First-principles data

Task: estimate the vdW-DF2 result for BiFeO3 [R-3c, No. 167].
Answer: theoretical band-gap energy 0.0 eV